{"compound": "AgAl4 (10-11) surface", "space_group": "R-3m", "system": "10.0 Å film", "method": "vdW-DF2", "remark": "doubtful", "DOS near EF (about ±0.2 eV) [states/eV per atom]": 0.303}
{"compound": "W2MoSi6", "space_group": "I4/mmm", "method": "optB88-vdW", "DOS near EF (about ±0.2 eV) [states/eV per atom]": 0.086}
{"compound": "AuGa", "space_group": "Pnma", "method": "PBEsol", "DOS near EF (about ±0.2 eV) [states/eV per atom]": 0.228}
{"compound": "H2CoO2", "space_group": "P-3m1", "system": "freestanding sheet, 1 layer", "method": "rev-vdW-DF2", "DOS near EF (about ±0.2 eV) [states/eV per atom]": 0.857, "electron spin polarization in an energy window around EF [%]": -99.54, "highest spin moment of any atom [μB]": 2.606}
{"compound": "K", "space_group": "Im-3m", "system": "(001) surface, 10.4 Å film", "method": "r²SCAN", "remark": "doubtful", "DOS near EF (about ±0.2 eV) [states/eV per atom]": 0.999}
{"compound": "ZrSi2 (110) surface", "space_group": "Fddd", "system": "4.4 Å film", "method": "PBEsol", "DOS near EF (about ±0.2 eV) [states/eV per atom]": 0.426}
{"compound": "bcc In (110) surface", "system": "15.8 Å film", "method": "PBEsol", "DOS near EF (about ±0.2 eV) [states/eV per atom]": 0.518}
{"compound": "WSiC2", "space_group": "R3m", "system": "(11-20) surface, 7.8 Å film", "method": "PBEsol", "DOS near EF (about ±0.2 eV) [states/eV per atom]": 0.406}
{"compound": "B2 AuMg", "space_group": "Pm-3m", "system": "(110) surface, 18.4 Å film", "method": "PBEsol", "DOS near EF (about ±0.2 eV) [states/eV per atom]": 0.317}
{"compound": "Mo4GaS8 (001) surface", "space_group": "F-43m", "system": "9.7 Å film", "method": "AM05", "DOS near EF (about ±0.2 eV) [states/eV per atom]": 0.457, "highest spin moment of any atom [μB]": 0.000}
{"compound": "TaGeSi", "space_group": "C2", "system": "(001) surface, 13.3 Å film", "method": "PBEsol", "DOS near EF (about ±0.2 eV) [states/eV per atom]": 0.538}
{"compound": "MoP (11-20) surface", "space_group": "P-6m2", "system": "9.6 Å film", "method": "PBEsol", "DOS near EF (about ±0.2 eV) [states/eV per atom]": 0.898}
{"compound": "MnPSe3", "space_group": "C2/m", "system": "freestanding sheet, 2 layers", "method": "rVV10", "remark": "not the ground state", "DOS near EF (about ±0.2 eV) [states/eV per atom]": 0.273, "electron spin polarization in an energy window around EF [%]": 28.52, "highest spin moment of any atom [μB]": 4.239}
{"compound": "AgInSe2 (100) surface", "space_group": "P4/nmm", "system": "3.9 Å film", "method": "r²SCAN", "DOS near EF (about ±0.2 eV) [states/eV per atom]": 0.183}
{"compound": "CuInO2 (11-20) surface", "space_group": "P3m1", "system": "5.1 Å film", "method": "PBEsol", "DOS near EF (about ±0.2 eV) [states/eV per atom]": 0.554}
{"compound": "Fe2RhCo", "space_group": "P4/mmm", "system": "(110) surface, 4.1 Å film", "method": "PW91", "DOS near EF (about ±0.2 eV) [states/eV per atom]": 0.692, "electron spin polarization in an energy window around EF [%]": -53.76, "highest spin moment of any atom [μB]": 3.071}
{"compound": "MnFeNi2 (100) surface", "space_group": "I-4m2", "system": "7.1 Å film", "method": "PBEsol", "DOS near EF (about ±0.2 eV) [states/eV per atom]": 1.010, "electron spin polarization in an energy window around EF [%]": -49.95, "highest spin moment of any atom [μB]": 3.991}
{"compound": "TiVGe2Si2 (110) surface", "space_group": "F222", "system": "10.3 Å film", "method": "LDA", "DOS near EF (about ±0.2 eV) [states/eV per atom]": 0.685}
{"compound": "CrB-type CaSi (001) surface", "system": "7.7 Å film", "method": "PBE", "DOS near EF (about ±0.2 eV) [states/eV per atom]": 0.488}
{"compound": "RuIrSi4", "space_group": "R-3m", "method": "optB88-vdW", "DOS near EF (about ±0.2 eV) [states/eV per atom]": 0.403}
{"compound": "Sb2InP3 (11-20) surface", "space_group": "P-6m2", "system": "6.9 Å film", "method": "r2SCAN+D3(BJ)", "remark": "doubtful", "DOS near EF (about ±0.2 eV) [states/eV per atom]": 0.266}
{"compound": "W2Mo", "space_group": "Fmmm", "method": "PBEsol", "DOS near EF (about ±0.2 eV) [states/eV per atom]": 0.491, "⟨vF⟩ [10⁵ m/s]": 7.861}
{"compound": "NbSSe", "space_group": "P-3m1", "method": "PBEsol", "DOS near EF (about ±0.2 eV) [states/eV per atom]": 0.877}
{"compound": "beta-Sn (100) surface", "space_group": "I41/amd", "system": "14.8 Å film", "method": "LDA", "DOS near EF (about ±0.2 eV) [states/eV per atom]": 0.582}